DFT results

| Compound | Method | Valence offset (film less substrate) [eV] | Conduction offset (film less substrate) [eV] |
|---|---|---|---|
| Fm-3m KCl(100) on P-43n Ag3PO4(100) | r²SCAN+rVV10 with HSE06 band edges | -1.98 | 2.84 |
| α-CaF2(110) on cubic AgSbF6(110) | r²SCAN+rVV10 with HSE06 band edges | -1.73 | 4.43 |
| monoclinic CuNbO3(110) on hexagonal CdS(10-10) | r²SCAN+rVV10 with HSE06 band edges | -0.05 | 0.00 |
| F-43m BeSe(110) on Pnma CaSc2O4(101) | r²SCAN+rVV10 with HSE06 band edges | 2.37 | 0.51 |